First-principles data

Formula & Case & Theory & Remark & NQCC C_Q for ¹⁷O [MHz] & Quadrupole asymmetry parameter η \\
\hline
a-In-Ga-O (cation ratio In:Ga = 1:5) & O atom (bonded to 1 In and 2 Ga at 1.84 to 2.19 Å), quenched structure 8, no defects & r²SCAN & such values missed their lab check; a learned potential made the glass & 5.52 & 0.47 \\